Computed values

Within PBEsol (partly with r2SCAN force constants) + T-matrix and Boltzmann transport, a sulfur substitutional on carbon in 3C-carborundum (charge +2, no free-carrier scattering, 1e20 defects/cm³, 300 K, relaxation-time approximation) (remark: the same calculation in r2SCAN missed its lab check on dopants that give free carriers; the defect's scattering is probably a little low; may not be converged in the phonon mesh) is found to have a phonon frequency at 50% cumulative lattice thermal conductivity of 3.7 THz and a phonon mean free path at 50% cumulative thermal conductivity of 910 nm. La on In's site in bixbyite In2O3 in Ia-3 (C2-symmetric In site, neutral, 1e20 defects/cm³, 300 K, relaxation-time approximation) was studied in HSE06 (partly with r2SCAN force constants) + T-matrix and Boltzmann transport (remark: the same calculation in r2SCAN missed its lab check), where its phonon frequency at 50% cumulative lattice thermal conductivity equals 1.4 THz and its phonon mean free path at 50% cumulative thermal conductivity equals 110 nm. A germanium substitutional on aluminum in AlSb (aluminium antimonide) (charge +1, no free-carrier scattering, 1e20 defects/cm³, 300 K, relaxation-time approximation) was studied in HSE06 (partly with r2SCAN force constants) + T-matrix and Boltzmann transport (remark: the same calculation in r2SCAN missed its lab check on dopants that give free carriers; the defect's scattering is probably a little low), where its phonon frequency at 50% cumulative lattice thermal conductivity equals 1.6 THz and its phonon mean free path at 50% cumulative thermal conductivity equals 250 nm. A rhenium substitutional on aluminum in alpha-aluminium oxide (charge +1, 3 unpaired electrons, no free-carrier scattering, 1e20 defects/cm³, 300 K, relaxation-time approximation) was studied in HSE06 (partly with r2SCAN force constants) + T-matrix and Boltzmann transport (remark: the same calculation in r2SCAN missed its lab check on dopants that give free carriers; the defect's scattering is probably a little low; leaves out scattering by the defect's spin or reorientation; may not be converged in the phonon mesh), where its phonon frequency at 50% cumulative lattice thermal conductivity equals 5.2 THz and its phonon mean free path at 50% cumulative thermal conductivity equals 28 nm. Within r2SCAN + T-matrix and Boltzmann transport, a manganese substitutional on aluminum in AlN (aluminium nitride) (charge +2, 2 unpaired electrons, no free-carrier scattering, 1e20 defects/cm³, 300 K, relaxation-time approximation) (remark: this method missed its lab check on dopants that give free carriers; the defect's scattering is probably a little low; leaves out scattering by the defect's spin or reorientation) is found to have a phonon frequency at 50% cumulative lattice thermal conductivity of 3.5 THz and a phonon mean free path at 50% cumulative thermal conductivity of 590 nm. A fluorine substitutional on nitrogen in GaN (gallium(III) nitride) (neutral, F relaxed off the site, like an interstitial beside a vacancy, 1e20 defects/cm³, 300 K, relaxation-time approximation) was studied in PBEsol (partly with r2SCAN force constants) + T-matrix and Boltzmann transport (remark: the same calculation in r2SCAN missed its lab check), where its phonon frequency at 50% cumulative lattice thermal conductivity equals 3.0 THz and its phonon mean free path at 50% cumulative thermal conductivity equals 100 nm. Within PBEsol (partly with r2SCAN force constants) + T-matrix and Boltzmann transport, substitutional palladium in diamond (carbon) (charge +1, 1 unpaired electron, no free-carrier scattering, 1e20 defects/cm³, 300 K, relaxation-time approximation) (remark: the same calculation in r2SCAN missed its lab check on dopants that give free carriers; leaves out scattering by the defect's spin or reorientation; rough, as its spin state depends on the k-points) is found to have a phonon frequency at 50% cumulative lattice thermal conductivity of 15 THz and a phonon mean free path at 50% cumulative thermal conductivity of 86 nm. Within r2SCAN + T-matrix and Boltzmann transport, a selenium substitutional on oxygen in ZnO (zinc(II) oxide) (neutral, 1e20 defects/cm³, 300 K, relaxation-time approximation) (remark: this method missed its lab check) is found to have a phonon frequency at 50% cumulative lattice thermal conductivity of 2.2 THz and a phonon mean free path at 50% cumulative thermal conductivity of 66 nm.